- an O vacancy with 2 N in place of 2 O beside it near the interface of amorphous Al2O3 on ZnO(11-20), 0.5 Å into the amorphous Al2O3 from interface 1: HSE06 (remark: one site in one model) total spin moment in charge state 0 0.00 μB
- one B atom on free-standing monolayer h-BN with a four-atom hole (one B and its three neighbours), at the point of landing: HSE06-D3(BJ) on r2SCAN+rVV10 geometries (remark: bonds of the sheet break open) total spin magnetic moment 1 μB, computed occupied–unoccupied gap at the Brillouin-zone centre (68-atom periodic sheet) 2.67 eV
- interfacial N dangling bond backed by three Ga, with F added, in SiO2 on the polar faces of GaN, in the GaN, 1.1 Å away from interface 2 with SiO2, nitrogen face (000-1): HSE06 (remark: one site in one model) total spin moment in charge state +2 0.00 μB, length of the shortest bond formed by the F atom, with N, charge state +2 1.457 Å, IAO charge on the fluorine atom (q = +2) -0.22 e
- oxygen vacancy with added hydrogen near the interface between Si4O5N2 and (001) silicon, 1.5 Å from interface 1 on the amorphous Si4O5N2 side: HSE06 (remark: one site in one model; the passivant doesn't stay bonded at the defect) total spin moment in charge state -1 0.00 μB, length of the shortest bond formed by the H atom, with Si, charge state -1 1.473 Å, IAO charge on the hydrogen atom (q = -1) -0.12 e
- C on Ga's site with added H near the interface of Si3N4 on the polar faces of GaN, in the GaN, 5.7 Å away from interface 1 with Si3N4, gallium face (0001): HSE06 (remark: one site in one model) total spin moment in charge state 0 0.00 μB
- Al vacancy near the Si3N4/polar-Al0.25Ga0.75N interfaces, 5.8 Å into the Al0.25Ga0.75N from interface 1, the metal face, (0001), of Al0.25Ga0.75N against Si3N4, site bonded to 4 N: HSE06 (remark: one site in one model; the defect moves or rebonds away from this site) total spin moment in charge state +1 0.00 μB, minimum nitrogen–nitrogen separation across the vacancy in the +1 charge state 1.28 Å
- As on Ga's site with added H near the interface of Al2O3 on cation-terminated In0.5Ga0.5As(001), depth 0.6 Å in In0.5Ga0.5As from interface 1, upper cation-terminated In0.5Ga0.5As(001)/Al2O3 interface: HSE06 (remark: one site in one model; the passivant doesn't stay bonded at the defect) total spin moment in charge state 0 1 μB, Hirshfeld spin population of the most spin-polarized atom, As, charge state 0 0.48 μB
- regular Si-Si bond with an added H atom near the SiO2/Si0.5Ge0.5(001) interface, Si0.5Ge0.5 strained to Si, at a depth of 1.6 Å in the Si0.5Ge0.5 from interface 1: HSE06 (remark: one site in one model; its depth differs with its charge) total spin moment in charge state -1 0.00 μB, length of the shortest bond formed by the H atom, with Si, charge state -1 1.526 Å, IAO charge on the hydrogen atom (q = -1) -0.20 e